Q: What does PET-OMAD-S (machine-learned potential) give for a neutral vacant Pd site in SrPd2Ge2 (space group I4/mmm) (25-atom supercell, elemental reference states)?
A: The formation enthalpy is 1.5 eV.